Computed values

| crystal | space group | case | method | remark | result |
|---|---|---|---|---|---|
| non-crystalline In-Zn oxide of metal composition In:Zn = 1:2 | - | O atom (bonded to 1 In and 3 Zn; 3.65 Å from the defect) at an O vacancy (charge 0; the missing O was bonded to 5 Zn; nearest metals Zn at 1.7 Å, Zn at 1.8 Å, Zn at 2.0 Å, Zn at 2.1 Å and Zn at 2.5 Å) | r²SCAN | such values missed their lab check; a learned potential made the glass; it may ionize in a larger cell | nuclear quadrupole coupling constant C_Q of ¹⁷O -1.11 MHz; quadrupolar asymmetry 0.12 |
| gas-phase protolysis Sb(N(CH3)2)3 + CH3OH → Sb(N(CH3)2)2(CH3O) + HN(CH3)2 | - | - | PBE0-D3(BJ)//ωB97X-D3(BJ) | - | enthalpy change from reactants to products at 298 K -28.9 kJ mol⁻¹ |
| reaction Ni(acac)2* → Ni(acac)* + acac* on Ni/Si-terminated NiSi(111) precovered with 3.9 CH3 per nm² | - | 1.54 nm² cell, acac: acetylacetonate | RPBE//rev-vdW-DF2 | the path may rise further; a lower path may have been missed; only an estimate, as no saddle converged; DFT didn't follow the whole path; the reactant is unbound in this method, so this means little | intrinsic activation energy of the surface step, from the adsorbed reactant 0.37 eV |
| the aqueous equilibrium [Ce(H3SiO4)(H2O)7]²⁺ + H3SiO4⁻ ⇌ [Ce(H3SiO4)2(H2O)6]⁺ + H2O | - | ligand, in any protonation state: silicate | ωB97M-V/SMD//B3LYP-D4 with no outer waters | this method missed its lab check; the method's mean absolute error on like measurements is 9.3 log units | log stability constant (log₁₀ K) at 25 °C 8.9; standard reaction free energy ΔG° at 25 °C -50.6 kJ mol⁻¹ |
| normal spinel magnesium aluminium oxide | - | Ti_Al center | DD-RSH-CAM | this method missed its lab check on levels | zero-phonon energy for hole capture at a centre of charge 0 4.98 eV; E_rel (h⁺ capture at q = 0) 1.33 eV; mean phonon energy ħω for hole capture at q = 0 83 meV; lower limit of the Huang-Rhys parameter for hole capture at q = 0 16.0; classical barrier height Eb for nonradiative h⁺ capture at q = 0 2.52 eV; luminescence band maximum for radiative capture of a hole by the defect with charge 0 3.65 eV |
| abstraction HfF4(g) + GeH3(g) → HfF3(g) + GeH3F(g) | - | - | transition-state theory with Eckart tunneling on r2SCAN-D4//ωB97X-D3(BJ) | not checked against measurements; strong spin-orbit coupling is left out | log10 of the high-pressure-limit rate constant (cm³ molecule⁻¹ s⁻¹) at 100 °C -27.8; log10 of the high-pressure-limit rate constant (cm³ molecule⁻¹ s⁻¹) at 200 °C -23.8; log10 of the high-pressure-limit rate constant (cm³ molecule⁻¹ s⁻¹) at 300 °C -21.4; log10 of the high-pressure-limit rate constant (cm³ molecule⁻¹ s⁻¹) at 400 °C -19.9 |
| Sc/Mo co-substituted Pca2₁ ZrO2 (Sc on 12.5% of cation sites, Mo on 6.25% of cation sites) | - | stress-free, one quasi-random Zr26Sc4Mo2O64 cell, single domain, axis 1 the long one and 3 along the polarization as counted from fluorite | r²SCAN | not checked against measurements | elastic constant C11 265 GPa; elastic constant C22 340 GPa; elastic constant C33 351 GPa; elastic constant C23 103 GPa; elastic constant C13 63 GPa; elastic constant C12 90 GPa |
| F-terminated α-quartz SiO2(0001) (9.7 F/nm²) | - | etch step (*O)2SiF2 + HF(g) + H2O(g) → (*O)SiF3 + *OH + H2O(g) (HF breaking the Si-O back bond, with H2O as the proton's relay), 1.44 nm² cell | r2SCAN+rVV10 | this method missed its lab check on barriers; a barrierless path may exist; a better way to the gas may need less; a state may be no true minimum; the saddle may be that of another motion | max(E_later − E_earlier) over all pairs of states on the reaction pathway, desorption included 0.81 eV |
| a single V adatom on Si(111), with one F on each top Si atom | - | - | transition-state theory on r2SCAN+rVV10 | this method missed its lab check on barriers; may depend on the cell and k-mesh; assumes that the spin changes freely along the path; an idealized termination | Γ_hop per path in the easiest direction at 25 °C 1.3e+10 s⁻¹; Γ_hop per path in the easiest direction at 100 °C 4.2e+10 s⁻¹; Γ_hop per path in the easiest direction at 250 °C 1.6e+11 s⁻¹ |
| aminated (001)-oriented monoclinic HfO2 with surface densities of 3.8 nm⁻² for bridging NH2 and 3.8 nm⁻² for bridging OH | - | N atom (bonded to 3 H, and to Hf of the surface; donating an H bond to O) of intact adsorbed NH3, coverage 0.95 per nm² | PBEsol ΔSCF on r2SCAN+rVV10 geometries | not checked against measurements; the surface is metastable, as it has a lower form | N 1s core-level shift with respect to N bound to 3 H atoms in gaseous NH3 -0.59 eV |
| rutile titanium(IV) oxide | - | Al_Ti–H_i pair, charge -1, spin 1/2, about C1 symmetry, nucleus: Ti with 6 O at 1.87 to 2.05 Å, 2.89 Å from the atom with the most spin | PBEsol on HSE06 geometries | hardly checked against measurements for such a metal; the orbital term is left out, and may be large | ⁴⁷Ti anisotropic hyperfine coupling b (A∥ = a + 2b) -1.38 MHz |
| non-crystalline In-Ga oxide of metal composition In:Ga = 1:1 | - | In atom (bonded to 6 O; 3.02 Å from the defect) at an O vacancy holding one H (charge -1; as H on metal; the missing O was bonded to 3 In and 1 Ga; nearest metals Ga at 1.5 Å, In at 2.4 Å, In at 2.4 Å, In at 2.5 Å and Ga at 3.6 Å) | r²SCAN | such values missed their lab check, which had only other elements; a learned potential made the glass; it may ionize in a larger cell; metals trap two of the electrons, and in HSE06 such forms are almost never as stable as charge +1 | nuclear quadrupole interaction constant C_Q(¹¹⁵In) 206 MHz; quadrupolar asymmetry 0.79 |
| Sn at the [1-10]-tilt Σ11 (113) symmetric grain boundary in fcc Rh | - | substituting for Rh, 8.35 solute atoms per nm² | r²SCAN | - | shortest tin-tin distance 2.69 angstrom; nearest-neighbour Sn–Rh spacing (minimum) 2.77 angstrom; net atomic charge of the Sn solute from Bader analysis 0.66 e; segregation-induced normal expansion of the grain boundary, relative to the undecorated boundary 0.27 angstrom |
| nickel disilicide | Fm-3m, #225 | solute In atoms, rich limits set by the pure elements or spontaneous vacancies, ignoring other compounds | optB86b-vdW on r2SCAN geometries | not checked against measurements | equilibrium activation energy for diffusion by the interstitial mechanism, relative to its most stable site (Ni-rich limit) 6.17 eV; equilibrium activation energy for diffusion by the interstitial mechanism, relative to its most stable site (Si-rich limit) 5.68 eV |
| Cl-for-O substitution in amorphous In-Ga oxide with 1 In to every 5 Ga | - | at an O site originally bonded to Ga at 1.85 Å, Ga at 1.90 Å, Ga at 1.91 Å | HSE | a learned potential made the glass; not checked against measurements; one site in one model; includes a lasting rearrangement of the glass | trap depth Ec − Et (+/-) -0.52 eV |
| InGaZnO4 in the amorphous phase | - | O atom (bonded to 2 In and 1 Ga; 2.73 Å from the defect) at an O vacancy holding one H (charge -1; as H on metal; the missing O was bonded to 3 In and 1 Zn; nearest metals In at 2.1 Å, In at 2.1 Å, In at 2.4 Å, Zn at 2.4 Å and Zn at 3.0 Å) | r²SCAN | such values missed their lab check; a learned potential made the glass; it may ionize in a larger cell; metals trap two of the electrons, and in HSE06 such forms are almost never as stable as charge +1 | nuclear quadrupole coupling constant C_Q of ¹⁷O 4.07 MHz; quadrupolar asymmetry 0.26 |
| thermal ALD of ruthenium films on the Ru(10-11) substrate by sequential exposures to [Ru(acac)3] and N2H4 | - | doses: 10 Pa for 2 s then 100 Pa for 10 s, with 5 s purges, acac: acetylacetonate | a mean-field microkinetic model on r2SCAN+rVV10//rev-vdW-DF2 (worse than guessing on published processes) | this model missed its lab check; the precursor already loosens a ligand as it lands; the model has no sink for the precursor's carbon, so any that stays limits growth; no sign that the precursor is stable | T_max of the ALD window (temperature scan from 50 to 400 °C) 400 °C |
| HfZrO4 | Pc | vacancy of O next to a vacancy of Zr, on the O site with 1 Hf + 2 Zr neighbours at a mean 2.11 Å, net spin 1 μB at charge +1 and 0 μB at charge 0, in a metastable form at charge +1 | HISS | the host also self-traps holes; such values missed their lab check | vertical emission energy for recombination of a valence band hole with the defect in charge state 0 0.06 eV; vertical optical ionization energy, hole to the valence band, initial charge state +1 3.03 eV |
| abstraction Al(CH3)3(g) + CF3(g) → Al(CH2)(CH3)2(g) + CHF3(g) | - | - | ωB97X-D3(BJ) | - | bond length r(C–H) (reactant 1, reacting bond) 1.10 angstrom; Mayer bond order of the first reactant's reacting carbon–hydrogen bond 0.94; Hirshfeld charge of Al in the first reactant 0.59 e; net atomic charge on the first reactant's reaction-site C from Hirshfeld population analysis -0.32 e |
| ordered Ga0.5Al0.5Sb | P-4m2, #115 | C_i center, an ordered alloy | DD-RSH-CAM | a lower state may be missing; a charge may not be stable; this method missed its lab check on levels | zero-phonon energy for hole capture at a centre of charge -1 0.79 eV |
| initially bare GaAs(110), after adsorbing 17.7 F per nm² | - | reaction HF(g) → F(surface) + 1/2 H2(g), 1.35 nm² cell | r2SCAN+rVV10 | this method missed its lab check on metals; a rebuilt layer, which a real surface needn't reach | coverage-averaged reaction energy, 0 → this coverage -0.63 eV |
| amorphous multicomponent oxide with In, Ga and Zn cations in a mole ratio of 4:1:1 | - | 16 O atoms (those within 4 Å of the defect) at an O vacancy holding one H (charge -1; as H on metal; the missing O was bonded to 4 In; nearest metals In at 1.9 Å, In at 1.9 Å, In at 2.2 Å, In at 2.7 Å and In at 3.9 Å) | r²SCAN | not checked against measurements; a learned potential made the glass; it may ionize in a larger cell; metals trap two of the electrons, and in HSE06 such forms are almost never as stable as charge +1; without the cell's charged background, about 0.2 eV higher per unit of positive charge | mean O 1s binding energy shift in the initial-state approximation, relative to the same atoms without the defect -0.10 eV |
| gaseous W(CO)4(NMe3) | - | name: tetracarbonyl(trimethylamine)tungsten | G0W0@ωB97X-D3(BJ)//ωB97X-D3(BJ) | not checked against measurements | negative of the energy of occupied level 1 relative to vacuum, counted from the highest, degenerate levels grouped 7.2 eV; negative of the energy of occupied level 2 relative to vacuum, counted from the highest, degenerate levels grouped 7.5 eV; negative of the energy of occupied level 3 relative to vacuum, counted from the highest, degenerate levels grouped 11.4 eV; negative of the energy of occupied level 4 relative to vacuum, counted from the highest, degenerate levels grouped 13.1 eV; negative of the energy of occupied level 5 relative to vacuum, counted from the highest, degenerate levels grouped 13.6 eV; negative of the energy of occupied level 6 relative to vacuum, counted from the highest, degenerate levels grouped 14.0 eV |
| Ca/Ta co-substituted Pca2₁ ZrO2 (Ca on 6.25% of cation sites, Ta on 12.5% of cation sites) | - | stress-free, one quasi-random Zr26Ta4Ca2O64 cell | GGA-PBEsol | not checked against measurements | polycrystalline bulk modulus in the Hill approximation 199 GPa; modulus of rigidity (Hill average) 95 GPa |